Simulation summary

(112̄0) Hf₆SnC surface (R3̄, #148), 4.2 Å slab by PET-OMAD-S (machine-learned potential) → surface energy 1.77 J/m2